First-principles data

DD-PBE0 on HSE06 geometries predicts that Sn on Si's site next to a vacancy of Si in diamond cubic Si in Fd-3m (charge -1, spin 1/2, about C2h symmetry, nucleus: Si with 4 Si at 2.36 to 2.39 Å, 3.93 Å from the atom with the most spin, mean of 4 alike) (remark: sensitive to the k-mesh; the isotropic part lacks core polarization) has an A_iso(²⁹Si) of -7.48 MHz and a ²⁹Si anisotropic hyperfine parameter b (with A∥ = a + 2b) of -1.54 MHz.